rhombohedral perovskite LaAlO3, hydrogen-nitrogen pair (H_i–N_O), lowest formation energy configuration for each q by DFT-r2SCAN (remark: rough, as the host's stress is far from linear; the pair may not be bound; not checked against measurements) -> pressure derivative of the (0/-2) level position above the valence-band maximum 14 meV/GPa, linear pressure coefficient of E_CBM − ε(0/-2) -20 meV/GPa